1. (101)-oriented α-cristobalite SiO2 with a single-silanol surface concentration of 4.9 × 10¹⁴ cm⁻², C atom (in C13H17HfO4; bonded to H, O and 2 C) of the adsorbed product of the step O-Hf(MeCp)2(OMe)* + O3 → O-Hf(MeCp)(OMe)(MeCpO3)* (earlier: Hf(MeCp)2Me(OMe) binds at O-H and loses Me as CH4), adsorbed at an areal density of 0.61/nm²: r2SCAN ΔSCF on r2SCAN+rVV10 geometries (remark: not checked against measurements; the product may have lower forms) core-level C 1s binding-energy shift (relative to C bonded to H, 2 C and Hf in gaseous Hf(MeCp)2Me(OMe), 1.42, 1.42 and 2.50 Å from its heavy neighbours) 2.03 eV, initial-state part of the C 1s shift (relative to C bonded to H, 2 C and Hf in gaseous Hf(MeCp)2Me(OMe), 1.42, 1.42 and 2.50 Å from its heavy neighbours) 2.34 eV, final-state (screening) part of the C 1s shift (relative to C bonded to H, 2 C and Hf in gaseous Hf(MeCp)2Me(OMe), 1.42, 1.42 and 2.50 Å from its heavy neighbours) -0.31 eV